First-principles data

Ba1 Rb3 Sb1 Te1 (space group P-6m2), element: Ba; r²SCAN+rVV10; lowest frequency by r2SCAN with dispersion forces among the optical phonons at the zone's centre and the waves that double the cell 14 cm⁻¹
Ba1 K3 Na1 Sb2 (space group R3m), element: Ba; r²SCAN+rVV10; lowest frequency by r2SCAN with dispersion forces among the optical phonons at the zone's centre and the waves that double the cell 14 cm⁻¹
K2 Mg1 P2 Rb2 (space group R-3m), element: K; r²SCAN+rVV10; lowest frequency by r2SCAN with dispersion forces among the optical phonons at the zone's centre and the waves that double the cell 22 cm⁻¹
RbKPtP2 (space group Cmcm), element: Rb; r²SCAN+rVV10; lowest frequency by r2SCAN with dispersion forces among the optical phonons at the zone's centre and the waves that double the cell 32 cm⁻¹